Task: estimate the r2SCAN result for the (111) surface of half-Heusler TiCoSb in F-43m (ending in Sb over Co and, on the other side, ending in Ti over Co).
Answer: surface energy γ̄ (mean of top and bottom surfaces) 1.98 J m⁻² and tensile surface stress averaged over both faces and all in-plane directions 1.0 N/m

Q: What does r2SCAN give for a (110)-oriented surface of ScTa4C4 in I4/m (outermost layer Sc, subsurface TaC)?
A: The WF is 2.72 eV.

Q: What does HSE06 give for O at the F position (O_F) in Cs2LiAl3F12 in R-3m (site 18h at 0.13 0.87 0.18)?
A: The transition level ε(0/1+) measured from the VBM is 1.51 eV, the transition level ε(0/1+) measured down from the CBM is 8.11 eV, the transition level ε(1−/0) measured from the VBM is 4.10 eV and the transition level ε(1−/0) measured down from the CBM is 5.52 eV.

Task: estimate the r²SCAN with HSE06 band edges result for Mo at the vanadium position (Mo_V) in LaVO4 in P21/c.
Answer: number of unpaired electrons (q = +1) 0.00 and number of unpaired electrons (q = 0) 1

Task: estimate the r2SCAN result for a single sulfur impurity atom in Ti2AlO in P63/mmc (remark: it replaces O; with a chemical potential of -5.28 eV for the replaced atom).
Answer: solution energy referenced to the solute's elemental chemical potential -1.27 eV

Q: What does HSE06 give for a (101)-oriented surface of Ga2GeS in I-42d (outermost layer half a plane of Ga, subsurface S, Ga and S, from the bulk band edges)?
A: The electron affinity is 3.57 eV.

Q: What does r²SCAN+rVV10 with HSE06 band edges give for C at the N position (C_N) in Ba3Sr3Sb2N2 in P63/mmc?
A: The photoluminescence linewidth at room temperature for recombination of a valence-band hole with the defect in charge state -1 is 0.31 eV.

Q: What does HSE06 give for a (104)-oriented surface of Be(H2PO2)2 in P41212 (outermost layer H, subsurface H4O, from the bulk band edges)?
A: The electron affinity is 0.37 eV.

Q: What does r2SCAN give for a (010)-oriented surface of CaH2P2O7 in C2/c (outermost layer 2 H, subsurface 2 O and 2 O)?
A: The occupied surface-state level above the bulk VBM is 0.45 eV and the isotropic surface stress f (tensile positive) is 0.6 N/m.

Task: estimate the r²SCAN with HSE06 band edges result for Cl at the O position (Cl_O) in In2SnO5 in Cmcm (site 8f at 0 0.05 0.12).
Answer: transition level ε(0/1+) measured from the VBM 2.89 eV and transition level ε(0/1+) measured down from the CBM 0.03 eV

Task: estimate the r²SCAN with HSE06 band edges result for a missing O atom (v_O) in ordered In1.5Al0.5O3 in R-3 (site 18f at 0.02 0.2 0.4, in the growth that favours it most).
Answer: formation energy in the +2 charge state with the Fermi level at the valence band maximum -3.85 eV and formation energy in the 0 charge state with the Fermi level at the valence band maximum 1.52 eV

Q: What does r²SCAN+rVV10 give for a (102)-oriented surface of Zn3BeTe4 in I-42m (outermost layer Te, subsurface Zn3BeTe2, from the bulk band edges)?
A: The ionization potential (IP) is 5.40 eV.